DFT results

| formula | symmetry | system | theory | remark | result |
|---|---|---|---|---|---|
| Pca2₁ ZrO2 with Ge on 6.25% and Ti on 6.25% of the cation sites | - | zero stress, single Zr28Ge2Ti2O64 SQS, single domain, axis 1 ∥ long axis, axis 3 ∥ P (fluorite reference) | r2SCAN | not checked against measurements; the polar phase is strongly distorted | piezoelectric constant d33,f of a clamped film (along c) -6.04 pm/V |
| sapphire (Al2O3) | - | N at the O position (NO), total magnetic moment 1 μB for q = +2 and 0 μB for q = +1 | HISS | the spin is unsure; such values missed their lab check | emission width at 0 K (electron capture at charge +2) 0.89 eV |
| post-reactive complex for Mo(CH2CHCH2)4 + BH3 → MoH(CH2CHCH2)3 + BH2CH2CHCH2 (ligand exchange, gas phase) | - | singlet spin state | ωB97X-D3(BJ) | - | entropy at 298 K and 1 bar relative to the separated reactants -121.1 J/(mol K); Mo-B distance (additional bond between the two reactants) 2.39 Å; Mo-B Mayer bond order (additional bond between the two reactants) 0.46; Mo-H distance (additional bond between the two reactants) 1.89 Å; Mo-H Mayer bond order (additional bond between the two reactants) 0.33; total Hirshfeld charge on the first reactant's atoms 0.18 e |
| S at the Ru(0001)/TiN(001) coincidence interface | - | on the most loosely packed Ru site, 1.01 nm²/solute, 16:11 matched surface cells, rotated 4.3°, TiN strained by 3.1%/-0.2% | r2SCAN | not checked against measurements; an idealized interface, with no sites tried inside the TiN | segregation energy from a substitutional site in bulk Ru (negative if bound) -0.69 eV |
| ordered Ga0.75Al0.25P | P-43m, #215 | Ag interstitial defect (Ag_i), ordered phase of the alloy | DD-RSH-CAM | a lower state may be missing; less sure for a partly filled d or f shell; this method missed its lab check | transition level above valence band (+1/-1) 2.04 eV; transition level below conduction band (+1/-1) 0.33 eV |
| GaN (10-10) (clean, 1 Al in nearest like top-layer site not bonded to reaction site) | - | reaction Ga(CH3)3(g) → Ga(CH3)2* + CH3* (dissociative adsorption; Ga(CH3)2 goes to the N atom and CH3 to the Ga atom) at two bonded surface atoms (bare Ga and bare N), 1.32 nm² surface cell | ωB97M-V//r²SCAN+rVV10 | not checked against measurements | adsorption energy before reaction (negative if bound) -1.76 eV; reaction energy (from the separated reactants to the product) -2.65 eV |
| hexagonal GaN | - | vacancy–Sc complex (VN–ScGa), charge -1, spin 1, about Cs symmetry, nucleus: Ga with 4 N at 1.92 to 1.95 Å, 5.42 Å from the atom with the most spin, mean of 2 alike | PBEsol on HSE06 geometries | the ground state is unsure | quadrupole coupling eQVzz/h of ⁶⁹Ga -5.15 MHz; net spin on the atom (in its Voronoi cell) 0.012 electrons |
| clean m-ZrO2(-111) | - | Cl atom (bonded to Si) of intact adsorbed SiH2Cl2, at a coverage of 0.75/nm² | r²SCAN on r²SCAN+rVV10 geometries | at best metastable, as a reacted form is lower | Bader charge of Cl (ground state) -0.78 e; Bader charge of Cl (with the core hole, counting its charge) 0.00 e; adsorbate's gain of Bader electrons with the core hole (which overstates the charge transfer) 0.16 |
| bare Ge(100), with buckled dimers (p(2×2)) | - | C atom (bonded to 3 C) of intact adsorbed Ru(EtCp)2, coverage 0.78 per nm² | r²SCAN+rVV10 | partly dissociated, with a bond stretched by over 18% | shortest bond length C-C 1.41 Å; longest bond length C-C 1.49 Å; height above the adsorbate-free surface's top heavy atom 1.6 Å |
| β-Si3N4 | - | Sr at the Si position (SrSi), q = -2, Sr relaxed off-site to a vacancy–interstitial-like geometry, no electron–phonon scattering, isotropic average | r²SCAN + T-matrix and Boltzmann transport | this method missed its lab check on dopants that give free carriers; the defect's scattering is probably a little low; this method makes the pure crystal's conductivity far too high; a defect's relative effect may be much too large | threshold defect concentration (lowering the lattice thermal conductivity at 300 K by 10%) 2.2e+18 cm⁻³; threshold defect concentration (lowering the lattice thermal conductivity at 300 K by 50%) 3.2e+19 cm⁻³ |
| TaN | P-62m, #189 | phosphorus trapped by the nitrogen vacancy, 5 Ta and 2 N around the phosphorus atom | r2SCAN | - | vibrational energy ħω of P in the fixed host (lowest of three modes) 59 meV; vibrational energy ħω of P in the fixed host (middle of three modes) 64 meV; vibrational energy ħω of P in the fixed host (highest of three modes) 65 meV |
| amorphous In-Ga-Zn oxide (In:Ga:Zn = 2:2:1) | - | O atom (neighbours Ga at 1.86 Å (which has 5 O), Ga at 1.90 Å (5 O), Zn at 2.02 Å (5 O)), defect-free, quenched sample 5, 1 eV broadening, energy scale calibrated to ZnO's measured peak | r²SCAN with half a core hole | not checked against measurements; a learned potential made the glass | peak cross-section of the O K-edge absorption (1st of 4 peaks) 1.05 Mb; peak cross-section of the O K-edge absorption (2nd of 4 peaks) 1.03 Mb; peak cross-section of the O K-edge absorption (3rd of 4 peaks) 0.71 Mb; peak cross-section of the O K-edge absorption (4th of 4 peaks) 0.61 Mb |
| reaction Al(CH3CH(CH2)CH3)2Cl* → Al(CH3CH(CH2)CH3)Cl* + CH3CH(CH2)CH3* on Al/Cu-terminated θ-CuAl2(101) | - | - | harmonic transition-state theory on RPBE//rev-vdW-DF2 | - | log10 of the forward rate constant in s⁻¹ (200 °C) 6.6; log10 of the forward rate constant in s⁻¹ (300 °C) 7.6; log10 of the forward rate constant in s⁻¹ (400 °C) 8.3; log10 of the backward rate constant in s⁻¹ (300 °C, per site at unit coverages) 5.7; log10 of the reaction probability per collision from the gas (300 °C) -9.1 |
| 2H-WS2 | P63/mmc | Nb on W's site next to a vacancy of W, 2H polytype, at the measured lattice, charge -1, atom: S with 1 W at 2.36 Å and 1 Nb at 2.40 Å, 2.4 Å from the defect | PBEsol ΔSCF on r²SCAN geometries | such values missed their lab check, which had only other elements; less sure, as charge may have moved towards the hole | core-level S 2p binding-energy shift (relative to the perfect crystal) -1.77 eV |
| transition state of the gas-phase oxidative addition Rh(C2H4)2(acac) + HI → RhH(C2H4)2(acac)I | - | singlet path; acac: acetylacetonate | ωB97X-D3(BJ) | - | I-H distance (breaking bond) 1.94 Å; I-H Mayer bond order (breaking bond) 0.41; Rh-I distance (forming bond) 2.81 Å; Rh-I Mayer bond order (forming bond) 0.64; Rh-H distance (forming bond) 1.61 Å; Rh-H Mayer bond order (forming bond) 0.52 |
| *C2H5 → *C2H4 + *H on the Al/Ru-terminated RuAl(110) facet | - | - | rev-vdW-DF2 | - | C-H distance in the transition state (breaking bond) 1.51 Å; magnitude of the transition state's imaginary frequency (rigid slab) 803 cm-1; net Bader charge on the adsorbate in the transition state -0.39 e; zero-point correction to the forward barrier -0.09 eV |